{"compound": "amorphous indium gallium oxide with an atomic In:Ga ratio of 1:2", "system": "O atom (bonded to 1 In and 3 Ga at 1.92 to 2.23 Å), quenched structure 8, no defects", "method": "r²SCAN with semicore states", "remark": "such values missed their lab check; a learned potential made the glass", "¹⁷O quadrupole coupling constant (C_Q) [MHz]": -2.06}
{"compound": "reduced-density amorphous InGaZnO4 (ρ = 5.24 g cm⁻³)", "system": "O atom (bonded to 1 In, 1 Ga and 1 Zn; 3.22 Å from the defect) at an O vacancy with one H 2.6 Å away (charge -1; as H on metal; the missing O was bonded to 2 In and 2 Zn; the metals nearest to the vacant site are In at 1.6 Å, In at 2.0 Å, Zn at 2.2 Å, Zn at 2.3 Å and Ga at 3.4 Å)", "method": "r²SCAN", "remark": "such values missed their lab check; a learned potential made the glass; metals trap two of the electrons, and in HSE06 such forms are almost never as stable as charge +1", "¹⁷O quadrupole coupling constant (C_Q) [MHz]": 4.93, "electric field gradient asymmetry parameter": 0.60}